First-principles data

Formula; System; Theory; Remark; Result
Si dangling bond back-bonded to three C atoms near the Al2O3/4H-SiC(0001) interface; 0.8 Å into the 4H-SiC from interface 1, the Si face, (0001), of 4H-SiC against Al2O3, total charge 0, reaction: Si• + H2O → Si-OH + H; LC-ωPBE + transition-state theory with a kT/h prefactor; "one path at one site in one model; an end point may not be fully relaxed; more than one step, with one saddle converged; not checked against measurements"; "decadic logarithm of the forward rate constant in 1/s, corrected for zero-point energy, at 125 °C 4.8; decadic logarithm of the forward rate constant in 1/s, corrected for zero-point energy, at 400 °C 8.4"
regular network O atom close to the interface of amorphous Al2O3 on amorphous InGa3Zn2O8; 6.3 Å into the amorphous InGa3Zn2O8 from interface 1, total charge +1, reaction: O-H → H on another O, sought towards the channel's middle; HSE06 + transition-state theory with a kT/h prefactor; "one path at one site in one model; not checked against measurements"; "decadic logarithm of the forward rate constant in 1/s, corrected for zero-point energy, at 125 °C 5.1; decadic logarithm of the forward rate constant in 1/s, corrected for zero-point energy, at 400 °C 8.5; log10 k_−1 (k_−1 in s⁻¹, reverse step, ZPE-corrected) at 125 °C 7.2; log10 k_−1 (k_−1 in s⁻¹, reverse step, ZPE-corrected) at 400 °C 9.8"
Si dangling bond (backed by three Si) near the interface of HfO2/SiO2 on Si(001) (model 2); 0.6 Å into the Si from interface 1, the upper (001) face of Si against SiO2, total charge 0, reaction: Si• + H2 → Si-H + H; LC-ωPBE + transition-state theory with a kT/h prefactor; "one path at one site in one model; the same calculation in HSE06 missed its lab check"; "decadic logarithm of the forward rate constant in 1/s, corrected for zero-point energy, at 125 °C 0.9; decadic logarithm of the forward rate constant in 1/s, corrected for zero-point energy, at 400 °C 6.0"
Si DB (Si_3 back-bonded) near SiO2/Si0.75Ge0.25(001), with Si0.75Ge0.25 strained to Si; 0.8 Å into the Si0.75Ge0.25 from interface 2, total charge 0, reaction: Si• + H2 → Si-H + H; LC-ωPBE + transition-state theory with a kT/h prefactor; "one path at one site in one model; the released atom ends up bonded, not free; an end point may not be fully relaxed; the same calculation in HSE06 missed its lab check"; "decadic logarithm of the forward rate constant in 1/s, corrected for zero-point energy, at 125 °C -0.2; decadic logarithm of the forward rate constant in 1/s, corrected for zero-point energy, at 400 °C 5.4"
an O vacancy near the interface of amorphous HfO2 on amorphous InGaZn4O7; 2.7 Å into the amorphous InGaZn4O7 from interface 1, total charge +2, reaction: H in the O vacancy + H on a nearby anion → the vacancy + H2; r²SCAN + transition-state theory with a kT/h prefactor; "one path at one site in one model; not checked against measurements"; "decadic logarithm of the forward rate constant in 1/s, corrected for zero-point energy, at 125 °C 6.7; decadic logarithm of the forward rate constant in 1/s, corrected for zero-point energy, at 400 °C 9.5; log10 k_−1 (k_−1 in s⁻¹, reverse step, ZPE-corrected) at 125 °C 10.9; log10 k_−1 (k_−1 in s⁻¹, reverse step, ZPE-corrected) at 400 °C 12.0"
near-interface Si dangling bond with three C neighbours in SiO2 on the polar 4H-SiC surfaces; 0.8 Å into the 4H-SiC from interface 1, the Si face, (0001), of 4H-SiC against SiO2, total charge +1, reaction: Si-H + H on an anion → bare Si + H2; HISS + transition-state theory with a kT/h prefactor; "one path at one site in one model; the H2 is bound to the site; the same calculation in HSE06 missed its lab check"; "decadic logarithm of the forward rate constant in 1/s, corrected for zero-point energy, at 125 °C 1.9; decadic logarithm of the forward rate constant in 1/s, corrected for zero-point energy, at 400 °C 6.6; log10 k_−1 (k_−1 in s⁻¹, reverse step, ZPE-corrected) at 125 °C 8.6; log10 k_−1 (k_−1 in s⁻¹, reverse step, ZPE-corrected) at 400 °C 10.6"
near-interface Si dangling bond backed by three O, SiO2 on Si0.5Ge0.5(001) strained to Si; 3.6 Å into the amorphous SiO2 from interface 2, total charge +1, reaction: Si-H + H on an anion → bare Si + H2; HISS + transition-state theory with a kT/h prefactor; "one path at one site in one model; the same calculation in HSE06 missed its lab check"; "decadic logarithm of the forward rate constant in 1/s, corrected for zero-point energy, at 125 °C 3.8; decadic logarithm of the forward rate constant in 1/s, corrected for zero-point energy, at 400 °C 7.8; log10 k_−1 (k_−1 in s⁻¹, reverse step, ZPE-corrected) at 125 °C 7.4; log10 k_−1 (k_−1 in s⁻¹, reverse step, ZPE-corrected) at 400 °C 9.9"
vacant O site near the boundary between HfO2/SiO2 and a Si0.75Ge0.25(001) layer constrained to the in-plane Si lattice constant; 0.7 Å into the amorphous SiO2 from interface 1, the upper (001) face of Si0.75Ge0.25 against SiO2, total charge 0, reaction: Si-Si + H2 → Si-H + H-Si; HSE06 + transition-state theory with a kT/h prefactor; "one path at one site in one model; the reactants have a lower arrangement; not checked against measurements"; "decadic logarithm of the forward rate constant in 1/s, corrected for zero-point energy, at 125 °C -1.4; decadic logarithm of the forward rate constant in 1/s, corrected for zero-point energy, at 400 °C 4.7"
a Ga dangling bond (backed by three N) near the interface of Al2O3 on Al0.25Ga0.75N(0001); 0.9 Å into the Al0.25Ga0.75N from interface 1, the Ga face, (0001), of Al0.25Ga0.75N against Al2O3, total charge 0, reaction: Ga• + HF → Ga-F + H; LC-ωPBE + transition-state theory with a kT/h prefactor; "one path at one site in one model; the released atom ends up bonded, not free; the reactants have a lower arrangement; not checked against measurements"; "decadic logarithm of the forward rate constant in 1/s, corrected for zero-point energy, at 125 °C 5.7; decadic logarithm of the forward rate constant in 1/s, corrected for zero-point energy, at 400 °C 8.9"
near-interface O vacancy in HfO2/Si(001); 0.3 Å into the amorphous HfO2 from interface 1, the upper (001) face of Si against HfO2, total charge 0, reaction: among the atoms of the O vacancy + H2, a step that breaks Si-H, Si-H and O-Hf and forms Si-H and Si-H; r²SCAN+rVV10 + transition-state theory with a kT/h prefactor; "one path at one site in one model; a more direct path may be much lower; not checked against measurements"; "decadic logarithm of the forward rate constant in 1/s, corrected for zero-point energy, at 125 °C -0.3; decadic logarithm of the forward rate constant in 1/s, corrected for zero-point energy, at 400 °C 5.3; log10 k_−1 (k_−1 in s⁻¹, reverse step, ZPE-corrected) at 125 °C 3.5; log10 k_−1 (k_−1 in s⁻¹, reverse step, ZPE-corrected) at 400 °C 7.6"
O vacancy near the amorphous SiO2/amorphous InGaZnO4 interface (model 2); 0.5 Å into the amorphous InGaZnO4 from interface 2, total charge +2, reaction: H in the O vacancy + H on a nearby anion → the vacancy + H2; HISS + transition-state theory with a kT/h prefactor; "one path at one site in one model; an end point may not be fully relaxed; more than one step, with one saddle converged; not checked against measurements"; "decadic logarithm of the forward rate constant in 1/s, corrected for zero-point energy, at 125 °C -17.3; decadic logarithm of the forward rate constant in 1/s, corrected for zero-point energy, at 400 °C -4.7"
O₂Si-back-bonded Si dangling bond near the SiO2/Si(110) interface; 1.4 Å into the amorphous SiO2 from interface 1, total charge +1, reaction: Si-H + H in a bond of the channel → bare Si + H2; HISS + transition-state theory with a kT/h prefactor; "one path at one site in one model; the same calculation in HSE06 missed its lab check"; "decadic logarithm of the forward rate constant in 1/s, corrected for zero-point energy, at 125 °C -6.2; decadic logarithm of the forward rate constant in 1/s, corrected for zero-point energy, at 400 °C 1.9; log10 k_−1 (k_−1 in s⁻¹, reverse step, ZPE-corrected) at 125 °C -3.4; log10 k_−1 (k_−1 in s⁻¹, reverse step, ZPE-corrected) at 400 °C 3.5"
a Si dangling bond (backed by three N) near the interface of Si3N4 on the polar faces of Al0.25Ga0.75N; 1.0 Å into the amorphous Si3N4 from interface 2, the N face, (000-1), of Al0.25Ga0.75N against Si3N4, total charge 0, reaction: Si-H → bare Si + H on a nearby anion; HISS + transition-state theory with a kT/h prefactor; "one path at one site in one model; a route with other bond changes is lower; not checked against measurements"; "decadic logarithm of the forward rate constant in 1/s, corrected for zero-point energy, at 125 °C -25.9; decadic logarithm of the forward rate constant in 1/s, corrected for zero-point energy, at 400 °C -9.8; log10 k_−1 (k_−1 in s⁻¹, reverse step, ZPE-corrected) at 125 °C -2.8; log10 k_−1 (k_−1 in s⁻¹, reverse step, ZPE-corrected) at 400 °C 3.8"
N dangling bond with three Ga back bonds close to the interface of Al2O3 on (0001) GaN; 1.1 Å into the GaN from interface 2, the N face, (000-1), of GaN against Al2O3, total charge 0, reaction: N-H → bare N + H on a nearby anion; RPBE + transition-state theory with a kT/h prefactor; "one path at one site in one model; no saddle lies above both ends; not checked against measurements"; "decadic logarithm of the forward rate constant in 1/s, corrected for zero-point energy, at 125 °C -11.1; decadic logarithm of the forward rate constant in 1/s, corrected for zero-point energy, at 400 °C -1.0"
regular network O atom close to the interface of amorphous HfO2 on amorphous InGaZnO4; 2.7 Å into the amorphous InGaZnO4 from interface 1, total charge +1, reaction: O-H → H on another O, sought towards the channel's middle; HSE06 + transition-state theory with a kT/h prefactor; "one path at one site in one model; may include a change elsewhere in the stack; not checked against measurements"; "decadic logarithm of the forward rate constant in 1/s, corrected for zero-point energy, at 125 °C 4.8; decadic logarithm of the forward rate constant in 1/s, corrected for zero-point energy, at 400 °C 8.3; log10 k_−1 (k_−1 in s⁻¹, reverse step, ZPE-corrected) at 125 °C 10.0; log10 k_−1 (k_−1 in s⁻¹, reverse step, ZPE-corrected) at 400 °C 11.4"
non-defect Si-O bond near the interface of a-SiO2 covered by a-HfO2; 1.3 Å into the amorphous SiO2 from interface 1, total charge 0, reaction: Si-O + a free H atom → Si• + H-O; HISS + transition-state theory with a kT/h prefactor; "one path at one site in one model; the bonds that change differ from those named; the path may cross electronic states; an end point may not be fully relaxed; more than one step, with one saddle converged; not checked against measurements"; "decadic logarithm of the forward rate constant in 1/s, corrected for zero-point energy, at 125 °C -14.5; decadic logarithm of the forward rate constant in 1/s, corrected for zero-point energy, at 400 °C -3.1"